{"formula": "SiHMe3 adsorbed on hydroxylated bixbyite In2O3(111), with 3.4 bridging OH per nm²", "case": "adsorbed without dissociation, 0.56/nm²", "xc": "r²SCAN+rVV10", "remark": "at best metastable, as a reacted form is lower in r2SCAN+rVV10", "shortest nonbonded distance from adsorbate H to surface In [Å]": 2.77, "largest change in Si-H bond length on adsorption [Å]": 0.013}